Calculated properties

1. TiTe2(0001) (P-3m1) on a Mg4Ta2O9(0001) (P-3c1) substrate: r²SCAN+rVV10 with HSE06 band edges (remark: this method failed a lab check: a barrier's change between two metals on one substrate) electron barrier 4.56 eV, hole barrier 1.33 eV
2. Cu3Au(111) on SrO(110) (rock salt structure): r²SCAN+rVV10 (remark: this method failed a lab check: a work of adhesion's change between two substrates) work of separation 1.27 J/m², work of adhesion (at most twice the metal's surface energy) 1.27 J/m², contact angle 103 degrees
3. Sr2TiO4(001) (I4/mmm) on top of ZnS(100) (F-43m): r²SCAN+rVV10 work of separation 1.17 J/m², shortest distance across 1.93 Å, interface dipole -2.75 eV
4. As2Te3(100) (C2/m) on top of SrTiO3(100) (Pm-3m): r²SCAN+rVV10 work of separation 0.29 J/m², shortest distance across 2.98 Å, interface dipole -0.49 eV
5. Ge(110) (Fd-3m) on top of AgInS2(110) (I-42d): r²SCAN+rVV10 work of separation 1.57 J/m², shortest distance across 2.32 Å, interface dipole -0.20 eV
6. In0.0625Al0.9375As/In0.1875Al0.4375Ga0.375As on GaAs(001): HSE06 + spin-orbit coupling electron barrier from the first layer into the second 0.082 eV, hole barrier from the first layer into the second -0.315 eV, calculated first layer's gap 1.923 eV, calculated second layer's gap 1.690 eV
7. K2Se3(110) (Cmc2_1) on top of Bi2Te3(0001) (R-3m): r²SCAN+rVV10 work of separation 0.22 J/m², shortest distance across 3.43 Å, interface dipole -0.46 eV
8. a-Tm0.8Nb0.2O1.7/InP gate stack: r²SCAN with hybrid band edges (remark: a learned potential made the glass; this method failed its lab check; 4f levels left out) electron barrier 2.134 eV, hole barrier 1.851 eV
9. Cd/AlAs(001) Schottky junction: r2SCAN meta-GGA interface energy 0.65 J/m²
10. R-3m PdCoO2(01-12) on Cmcm Pd3Te2(110): r²SCAN+rVV10 work of separation 1.26 J/m², shortest distance across 2.12 Å, contact potential 0.05 eV
11. amorphous SiO2/largely crystalline HfO2 with an oxide layer of 50% Ag and 50% Dy: r2SCAN meta-GGA (remark: a learned potential made the glass) threshold shift -0.834 V, added thickness 2.237 Å, energy per cation from its crystalline oxide 0.006 eV
12. ZnV2O6(10-1) (C2/m) on top of CaAgAs(10-10) (P-62m): r²SCAN+rVV10 work of separation 1.17 J/m², shortest distance across 1.85 Å, interface dipole 1.93 eV
13. WSi2/Si(110) Schottky junction, with Mo segregation: r²SCAN with HSE06 band edges (remark: this method failed its lab check) electron barrier 0.59 eV, hole barrier 0.53 eV
14. R-3m CdCN2(11-20) on Pnma LaScO3(100): r²SCAN+rVV10 with HSE06 band edges valence offset (film less substrate) 0.92 eV, conduction offset (film less substrate) -1.32 eV
15. Ca-ended CaSnO3(010) (orthorhombic perovskite structure) covered by Ir(111): r²SCAN+rVV10 spacing 2.35 Å
16. KSbO3/NaTaO3 heterojunction on a (001) SrTiO3 substrate: a dielectric-dependent hybrid + spin-orbit coupling hole barrier from the first layer into the second -0.138 eV, calculated first layer's gap 1.436 eV, calculated second layer's gap 4.452 eV
17. P-6m2 WN(0001) on R-3c AlF3(10-11): r²SCAN+rVV10 with HSE06 band edges (remark: this method failed a lab check: a barrier's change between two metals on one substrate) electron barrier 4.24 eV, hole barrier 6.51 eV
18. crystalline WAlN2 on amorphous HfO2 with 2 O/nm² between them: r2SCAN meta-GGA (remark: a learned potential made the glass; this method failed its lab check) effective work function 3.941 eV
19. Mo3Si on Si(110), with segregated Se: r2SCAN meta-GGA interface energy 1.25 J/m²
20. I4/mmm Sr4P2O(110) on R-3m NaErS2(0001): r²SCAN+rVV10 with HSE06 band edges (remark: 4f levels left out) valence offset (film less substrate) 2.02 eV, conduction offset (film less substrate) 0.79 eV
21. Al0.125Ga0.875As0.75Sb0.25/In0.375Al0.625As0.875Sb0.125 heterojunction on a (001) InP substrate: HSE06 + spin-orbit coupling electron barrier from the first layer into the second 0.242 eV, hole barrier from the first layer into the second 0.385 eV, calculated first layer's gap 0.770 eV, calculated second layer's gap 1.397 eV
22. a-Ga2Mg2O5/4H-SiC gate stack: r2SCAN meta-GGA (remark: a learned potential made the glass) insulator density 4.073 g/cm³, insulator's optical permittivity 3.116
23. NaLuS2(10-11) (R-3m) on top of CdS(11-20) (P6_3mc): r²SCAN+rVV10 work of separation 0.54 J/m², shortest distance across 2.56 Å, interface dipole -1.25 eV
24. a-Al0.5Hf0.5O1.27N0.32/GaN gate stack: r²SCAN with hybrid band edges (remark: a learned potential made the glass; this method failed a lab check: barrier for electrons) electron barrier 1.818 eV
25. AlAs/In0.75Ga0.25P on GaAs(001): HSE06 + spin-orbit coupling electron barrier from the first layer into the second -0.199 eV, hole barrier from the first layer into the second -0.157 eV, calculated first layer's gap 1.971 eV, calculated second layer's gap 1.615 eV
26. CdCN2(01-12) (R-3m) on top of LaSF(001) (P4/nmm): r²SCAN+rVV10 work of separation 0.60 J/m², shortest distance across 2.52 Å, interface dipole -0.70 eV
27. PrPt2(110) (Fd-3m) on a CuAlSe2(110) (I-42d) substrate: r²SCAN+rVV10 with HSE06 band edges (remark: this method failed a lab check: a barrier's change between two metals on one substrate; 4f levels left out) electron barrier 1.16 eV, hole barrier 1.15 eV
28. YSi2(103) (I4_1/amd) on top of Y2SiO5(11-1) (C2/c): r²SCAN+rVV10 (remark: this method failed a lab check: work of separation) work of separation 1.16 J/m²
29. a-ZrO2–largely disordered PdZr interface, with 7 O/nm² at the interface: r2SCAN meta-GGA (remark: a learned potential made the glass) work function of the parted electrode 4.356 eV
30. SnSb2Te4(0001) (R-3m)/SrGeTeO6(11-22) (P312) heterointerface: r²SCAN+rVV10 with HSE06 band edges valence offset (film less substrate) 2.94 eV, conduction offset (film less substrate) -2.09 eV
31. GaSe/GeSe bilayer: r²SCAN+rVV10 binding energy 16.21 meV/Å², spacing 3.40 Å, interface dipole -0.083 eV
32. ZrSiSe(001) (P4/nmm) on a Bi2Se3(0001) (R-3m) substrate: r²SCAN+rVV10 with HSE06 band edges (remark: this method failed a lab check: a barrier's change between two metals on one substrate) hole barrier 0.94 eV